Within r2SCAN+rVV10, Si(OEt)4 adsorbed on α-cristobalite SiO2(101) with 4.9 single silanols per nm² (coverage 0.61 per nm², intact) is found to have a net Bader charge on the adsorbate of 0.07 e and a vacuum level shift on adsorption of -0.91 eV.

An N atom (in C6H6N; bonded to H and C, and to 2 Co of the surface) of the adsorbed product of the step aniline → NHPh* + H* (aniline dissociates at a bond to H) on adsorbate-free Co (0001) facet (coverage 1.19 per nm²) was studied in r2SCAN ΔSCF on r2SCAN+rVV10 geometries (remark: not checked against measurements; the product may have lower forms), where its core-level N 1s binding-energy shift (relative to N bonded to 2 H and C in gaseous aniline, after adding the adsorbate-free surface's work function) equals -2.05 eV, its initial-state part of the N 1s shift (relative to N bonded to 2 H and C in gaseous aniline, after adding the adsorbate-free surface's work function) equals 1.62 eV and its final-state (screening) part of the N 1s shift (relative to N bonded to 2 H and C in gaseous aniline, after adding the adsorbate-free surface's work function) equals -3.67 eV.

the reaction SiBr3CH3* → SiBr3* + CH3* on Si-terminated hexagonal MoSi2(10-11) was studied in r2SCAN+rVV10//rev-vdW-DF2 (remark: not checked against measurements; the surface itself rearranges), where its reaction energy (each species adsorbed separately) equals -0.52 eV.

An H atom (neighbours Ga at 1.54 Å (which has 3 O); nearest O at 2.62 and 2.85 Å) at an O vacancy holding one H (charge -1; as H on metal; the missing O was bonded to 1 In, 1 Ga and 1 Zn; nearest metals In at 1.7 Å, Zn at 1.8 Å, Ga at 2.3 Å, In at 3.7 Å and In at 4.2 Å) in low-density a-InGaZnO$_4$ model with ρ = 4.75 g·cm⁻³ was studied in HSE06 on r2SCAN geometries (remark: such values missed their lab check, which had only other elements; a learned potential made the glass; metals trap two of the electrons, and in HSE06 such forms are almost never as stable as charge +1), where its quadrupole coupling C_Q of ²H equals 0.079 MHz and its field-gradient asymmetry η equals 0.06.

AlN (wurtzite), Zn content 16.7% and Zr content 16.7% of cation sites ((0001) film at 0% biaxial strain, one quasi-random Al32Zn8Zr8N48 cell) was studied in DFT (LDA) (remark: the same calculation in r2SCAN+rVV10 missed its lab check), where its optical permittivity perpendicular to c equals 5.68 and its optical permittivity along c equals 5.90.

Within r2SCAN+rVV10, Si-doped monoclinic ZrO$_2$ (P21/c) with 6.25% of cation sites substituted (clamped to the polar phase's (001) plane at +3% biaxial strain, in its own lowest orientation, one quasi-random Zr30Si2O64 cell) (remark: not checked against measurements) is found to have a shortest edge of the pseudocubic cell of 5.118 Å, a middle edge of the pseudocubic cell of 5.200 Å and a longest edge of the pseudocubic cell of 5.465 Å.

A surface Si atom (bonded to 3 Co and 2 Si, and to Al of the adsorbate; level with the adsorbate-free surface's top heavy atom; one of 3 alike) beside reacted AlEt3 (split into C2H5Al (on Co and Si) and 2 × C2H5 (on Si)) on clean CoSi$_2$(111) surface with Si–Co–Si trilayer termination (coverage 0.91 per nm²) was studied in PBEsol ΔSCF on r2SCAN+rVV10 geometries (remark: its lab check passed, but had no case like this; other products may be lower), where its core-level Si 2p3/2 binding energy (from the Fermi level, calibrated to one measured line) equals 98.95 eV and its core-level Si 2p3/2 binding-energy shift (relative to the substrate's own line) equals -0.63 eV.

Within transition-state theory on rev-vdW-DF2//r2SCAN+rVV10, the reaction MoOF4 → MoOF3* + F* at a full inhibitor layer of bis(dimethylamino)dimethylsilane (bound by SiMe2(NMe2)2 → SiC6H17N2* + ½ H2; 2.0 per nm²), less one molecule per cell, on bare Mo(110) (1.54 nm² cell, gas at 10 Pa) (remark: not checked against measurements; the product can fall back, so it assumes a further step that takes 1 s; with estimated vibrations) is found to have a log10 of the net rate per site in s⁻¹, ignoring competing reactions (250 °C) of 2.6, a log10 of the net rate per site in s⁻¹, ignoring competing reactions (400 °C) of 2.0 and a log10 of the net rate per site in s⁻¹, ignoring competing reactions (550 °C) of 1.6.

Within PBEsol (partly with r2SCAN force constants) + T-matrix and Boltzmann transport, a substitutional hafnium dopant in diamond-cubic Ge (neutral, Hf relaxed off the site, like an interstitial beside a vacancy, 1e20 defects/cm³) (remark: the same calculation in r2SCAN missed its lab check; rough, as its electronic state depends on the k-points; the host's gap nearly or wholly closes in this functional; rough, as an atom is too loosely held to be harmonic; sensitive to a small gap between the defect's levels) is found to have a reduction of the lattice thermal conductivity at 300 K of 79 % and an added thermal resistivity at 300 K of 77 m K/kW.

Within DFT (r2SCAN), F segregated at the Σ3 (112)[1$\bar{1}$0] symmetric tilt grain boundary in fcc Cu (substituting for Cu on the boundary plane, one solute atom per 0.63 nm²) (remark: this method missed its lab check) is found to have a segregation energy from a substitutional site in bulk Cu (negative if bound) of -0.47 eV.

Within harmonic transition-state theory on RPBE//rev-vdW-DF2, the elementary step CH$_3$CH(CH$_3$)CH$_2$C(CH$_3$)CH$_3$* + * → CH$_3$CH(CH$_3$)CHC(CH$_3$)CH$_3$* + H* on Ru(10$\bar{1}$1) is found to have a log10 of the forward rate constant in s⁻¹ (200 °C) of 13.0, a log10 of the forward rate constant in s⁻¹ (300 °C) of 13.1, a log10 of the forward rate constant in s⁻¹ (400 °C) of 13.1 and a log10 of the backward rate constant in s⁻¹ (300 °C, per site at unit coverages) of 8.6.

Within r2SCAN+SOC, cubic Li$_2$AuGa in F$\bar{4}$3m (r2SCAN structure) is found to have a ballistic conductance per area (across the (001) plane) of 0.824 ×10¹⁵ S/m², a ballistic conductance per area (across the (110) plane) of 0.810 ×10¹⁵ S/m² and a ballistic conductance per area (across the (111) plane) of 0.828 ×10¹⁵ S/m².

A Ga atom (bonded to 4 O; 3.19 Å from the defect) at interstitial H (charge -1; as H on metal; nearest metals Zn at 1.6 Å, Zn at 1.7 Å, Zn at 2.9 Å, Ga at 3.2 Å and In at 3.5 Å) in amorphous indium gallium zinc oxide with an atomic ratio of In:Ga:Zn = 1:1:4 was studied in DFT (r2SCAN) (remark: not checked against measurements; a learned potential made the glass; usually not the lowest form at this charge; includes a lasting rearrangement of the glass; without the cell's charged background, about 0.2 eV higher per unit of positive charge; with the core hole its sign may differ), where its initial-state Ga 1s binding-energy shift (relative to its element's mean in the defect-free film) equals 0.20 eV and its initial-state Ga 1s binding-energy shift (relative to the same atom without the defect) equals 0.12 eV.

Within ωB97M-V/SMD//B3LYP-D4 with no outer waters, the aqueous conversion of [Ce(H2O)8]³⁺ (square antiprismatic, doublet) to [Ce(H2O)7]³⁺ (capped octahedral, doublet) (balanced by liquid water) (remark: not checked against measurements) is found to have a standard Gibbs energy change at 25 °C of 10.2 kJ/mol.

the bond-breaking step that turns adsorbed Ti(NH$_2$)Cl$_3$ into adsorbed Ti(NH$_2$)Cl$_2$ plus chlorine adatom on N/Ti-terminated TiN(100) was studied in harmonic transition-state theory on RPBE//rev-vdW-DF2, where its log10 of the forward rate constant in s⁻¹ (200 °C) equals 2.2, its log10 of the forward rate constant in s⁻¹ (300 °C) equals 4.1, its log10 of the forward rate constant in s⁻¹ (400 °C) equals 5.5 and its log10 of the backward rate constant in s⁻¹ (300 °C, per site at unit coverages) equals 9.6.

Within r2SCAN+rVV10, magnesium-doped TiO$_2$ in the rutile phase (1 Mg replacing Ti, 1 Mg interstitial, 8-f.u. cell) (lowest arrangement found, stress-free, space group P1, the ideal rutile cell's axes a ≤ b) (remark: not checked against measurements) is found to have a lattice constant a of 4.887 Å, a lattice constant b of 4.980 Å, a lattice constant c of 2.886 Å, a volume per formula unit of 34.88 Å³ and a largest deviation of a cell angle from 90° of 6.6 degrees.

Within HSE06 on r2SCAN geometries, an O atom (bonded to 1 In and 3 Zn at 1.92 to 2.13 Å) in amorphous indium gallium zinc oxide with an atomic ratio of In:Ga:Zn = 2:1:1 (defect-free, quenched sample 7) (remark: such values missed their lab check; a learned potential made the glass) is found to have a quadrupole coupling C_Q of ¹⁷O of -2.83 MHz.

Within r2SCAN+rVV10, zinc blende AlN doped with 25% La on the cation sites (stress-free, one quasi-random Al36La12N48 cell) is found to have a volume per cation site of 25.15 Å³.

A phosphorus-on-oxygen substitution in ferroelectric LiTaO$_3$ in R3c (in the growth that favours it most, with chemical potentials relative to the elements of -0.2 eV for P and -3.63 eV for O) was studied in r2SCAN with HSE06 band edges (remark: not checked against measurements), where its formation energy with Fermi level at valence band top (charge +5) equals -13.75 eV, its formation energy with Fermi level at valence band top (charge +4) equals -10.66 eV, its formation energy with Fermi level at valence band top (charge +3) equals -7.59 eV, its formation energy with Fermi level at valence band top (charge +2) equals -3.04 eV, its formation energy with Fermi level at valence band top (charge +1) equals 0.39 eV and its formation energy with Fermi level at valence band top (charge 0) equals 4.47 eV.

A C atom (bonded to 3 F and C; C-F 1.34 to 1.35 Å, C-C 1.53 Å) of intact adsorbed hexafluoroacetylacetone (enol) on β-Si$_3$N$_4$(0001) termination carrying 6.0 NH$_2$ + 6.0 NH per nm² (coverage 0.67 per nm²) was studied in r2SCAN ΔSCF on r2SCAN+rVV10 geometries (remark: not checked against measurements; at best metastable, as a reacted form is lower), where its initial-state part of the C 1s shift (relative to C bonded to 3 F and C in gaseous Hhfac, 1.32, 1.34, 1.35 and 1.54 Å from its heavy neighbours) equals -2.24 eV.

gaseous MoH2Cl3 (name: trichlorodihydridomolybdenum) was studied in binary-encounter-Bethe (BEB) theory on Hartree-Fock orbitals with an ωB97M-V threshold (remark: not checked against measurements; Hartree-Fock's electronic state may differ from DFT's), where its peak total electron-impact ionization cross section equals 14.0 Å² and its electron energy at the peak of the ionization cross section equals 73 eV.

Within ωB97X-D3(BJ), gaseous AsOF⁻ (doublet, anion of: fluorooxoarsenic) is found to have a As-O distance of 1.657 Å, a As-F distance of 1.851 Å and a F-As-O angle of 104 degrees.

Within DFT (r2SCAN), a sodium-on-gallium substitution in wurtzite GaN (charge -2) (remark: such values missed their lab check, which had only other elements) is found to have an initial-state Ga 2p binding-energy shift from the perfect crystal (mean over 11 atoms 3.2 Å from the defect's centre) of -0.95 eV.

the hydroxylated ($\bar{1}$11) facet of m-ZrO$_2$ bearing 2.3 terminal and 2.3 bridging OH groups plus 2.3 adsorbed H$_2$O per nm² was studied in r2SCAN on r2SCAN+rVV10 geometries, where its electronic dielectric constant (in the middle of a thin slab, along its normal) equals 4.8.

gaseous TiCl3(OEt)⁻ (doublet, anion of: trichloro(ethoxo)titanium) was studied in ωB97X-D3(BJ), where its Hirshfeld charge on the Ti atom equals 0.33 e, its least positive Hirshfeld charge on one Cl atom equals -0.35 e, its most positive Hirshfeld charge on one Cl atom equals -0.34 e, its Hirshfeld charge on the ethoxo ligand equals -0.29 e, its Hirshfeld spin population on the Ti atom equals 0.90 and its lowest Hirshfeld spin population on one Cl atom equals 0.02.

Within optB88-vdW//rev-vdW-DF2, the reaction AlH3(N(CH3)3)* → AlH3* + N(CH3)3* on Al/Co-terminated CoAl(110) (remark: this method puts whole depositions too far uphill) is found to have a reaction energy (each species adsorbed separately) of 0.28 eV.

the gas-phase ion-pair formation e⁻ + PhNMe2 → Ph⁺ + NMe2⁻ + e⁻ (parent molecule: N,N-dimethylaniline) was studied in ωB97M-V//ωB97X-D3(BJ) (remark: not checked against measurements), where its thermochemical threshold energy at 0 K equals 11.62 eV.

a single adatom of Ru on Ta(110) with one quarter of its top-layer sites taken by Au was studied in transition-state theory on PBEsol with r2SCAN+rVV10's prefactor (remark: not checked against measurements; the added element's arrangement is assumed; the prefactor is assumed, and may be tenfold off), where its rate per path of exchange with a surface atom (25 °C) equals 0.018 s⁻¹, its rate per path of exchange with a surface atom (100 °C) equals 12 s⁻¹, its rate per path of exchange with a surface atom (250 °C) equals 21000 s⁻¹ and its rate per path of exchange with a surface atom (400 °C) equals 1.3e+06 s⁻¹.

Within rev-vdW-DF2//r2SCAN+rVV10, bis(ethylbenzene)molybdenum adsorbed on a full inhibitor layer of acetylacetone (enol) (bound by Hacac + OH* → C5H7O2* + H2O; 3.6 per nm²), less one molecule per cell, on amorphous Al2O3 with 7.2 OH per nm² (1.11 nm² cell) (remark: not checked against measurements; crowded by its periodic images; one patch of a glass that a learned potential made; the slab has a lower form) is found to have a molecular adsorption energy (negative if bound) of -0.65 eV.

the perovskite polymorph of CaHfO$_3$ ((111) film at 0% biaxial strain, space group P21/c, pseudocubic axes a ≤ b ≤ c, single domain at 0 K and fixed strain) was studied in DFT (PBEsol) (remark: not checked against measurements), where its mean static permittivity equals 32.7, its static permittivity normal to the film equals 32.4, its static permittivity along a equals 43.1, its static permittivity along b equals 27.5 and its static permittivity along c equals 27.5.

Within optB88-vdW//r2SCAN+rVV10, the reaction Mo(NtBu)2(NMe2)2 → Mo(NtBu)2(NMe2)* + NMe2* (Mo(NtBu)2(NMe2)2 = bis(tert-butylimido)bis(dimethylamido)molybdenum) at a full inhibitor layer of (dimethylamino)trimethylsilane (bound by SiMe3(NMe2) → SiC5H14N* + ½ H2; 2.0 per nm²) on bare (110) face of tungsten (1.48 nm² cell) (remark: not checked against measurements; an unconfirmed saddle; the inhibitors move aside, over an unknown barrier) is found to have a transition-state energy (relative to the separated reactants) of 1.65 eV and a shift of the transition-state energy by the inhibitor (inhibited less uninhibited surface, each at its best site) of 6.44 eV.

Within DFT (r2SCAN), an In atom (bonded to 6 O; 3.74 Å from the defect) at an O vacancy (charge +2; the missing O was bonded to 2 In and 2 Ga; nearest metals In at 2.2 Å, Ga at 2.2 Å, Ga at 2.3 Å, In at 2.4 Å and In at 3.0 Å) in amorphous indium gallium zinc oxide with an atomic ratio of In:Ga:Zn = 3:2:1 (remark: such values missed their lab check, which had only other elements; a learned potential made the glass; includes a lasting rearrangement of the glass) is found to have a quadrupole coupling C_Q of ¹¹⁵In of 300 MHz and a field-gradient asymmetry η of 0.78.